First-principles data

Within LAK on r2SCAN geometries, an O atom (bonded to 2 In and 1 Ga; 3.25 Å from the defect) at interstitial H (charge +1; as a hydroxyl; nearest metals Ga at 2.5 Å, In at 2.6 Å, In at 2.9 Å, Ga at 3.1 Å and Ga at 3.2 Å) in amorphous indium gallium oxide with an atomic In:Ga ratio of 1:1 (remark: such values missed their lab check; a learned potential made the glass) is found to have a quadrupole coupling C_Q of ¹⁷O of 3.07 MHz.
Within r2SCAN with semicore states, an O atom (bonded to 2 In and 2 Zn at 1.98 to 2.18 Å) in amorphous indium zinc oxide with an atomic In:Zn ratio of 1:5 (quenched structure 4, no defects) (remark: such values missed their lab check; a learned potential made the glass) is found to have a quadrupole coupling C_Q of ¹⁷O of 2.72 MHz.
Within HSE06 on r2SCAN geometries, an O atom (bonded to 2 In and 1 Ga; 2.59 Å from the defect) at interstitial H (charge -1; as a hydroxyl; nearest metals Zn at 2.5 Å, In at 2.6 Å, In at 2.8 Å, In at 2.9 Å and In at 3.3 Å) in amorphous In-Ga-Zn-O (In:Ga:Zn = 10:1:1) (remark: such values missed their lab check; a learned potential made the glass; it may ionize in a larger cell; metals trap two of the electrons, and in HSE06 such forms are almost never as stable as charge +1) is found to have a quadrupole coupling C_Q of ¹⁷O of 5.17 MHz.
An O atom (bonded to 2 In and 1 Ga; 3.08 Å from the defect) at an O vacancy holding two H (charge 0; as two H on metals; the missing O was bonded to 1 In, 1 Ga and 1 Zn; nearest metals Ga at 1.7 Å, Zn at 2.1 Å, In at 2.2 Å, Zn at 3.4 Å and Ga at 3.5 Å) in amorphous In-Ga-Zn-O (In:Ga:Zn = 2:1:2) was studied in HSE06 on r2SCAN geometries (remark: such values missed their lab check; a learned potential made the glass), where its quadrupole coupling C_Q of ¹⁷O equals 4.57 MHz.